CoPtAs [F-43m], on the lattice of CoNiAs by PET-OMat-S (machine-learned potential) → B_0 347 GPa
Zn2Ga3AlO8 [#166] by MACE-MPA-0+D3(BJ) (machine-learned potential) → B_0 179 GPa
KRhS2 [#160] by BEEF-vdW → B_0 62 GPa
Pd2AgSn [P4/mmm] by MACE-MPA-0 (machine-learned potential) → B_0 111 GPa
Ru5Mo3 [#123], in the W5Mo3 lattice by HSE06 → B_0 179 GPa
Y2Sn [#129] by r²SCAN → B_0 60 GPa
Sr2Pd2Ag [#15] by r²SCAN → B_0 55 GPa
Ti2MoNi [#123] by HSE06 → B_0 172 GPa
CoAu3Ni3 [#44] by PET-OMat-S (machine-learned potential) → B_0 158 GPa
RuCu2Al4 [Cmmm] by BEEF-vdW → B_0 126 GPa
Ag2MnWO6 [#146] by SevenNet-0+D3(BJ) (machine-learned potential) → B_0 95 GPa
AuSnSb [P-43m] by r²SCAN → B_0 76 GPa